With r2SCAN, we obtain for MgIr2Si2 (space group I4/mmm) an average net Bader charge per Mg atom of 1.61 e, an average net Bader charge per Ir atom of -2.64 e and an average net Bader charge per Si atom of 1.84 e.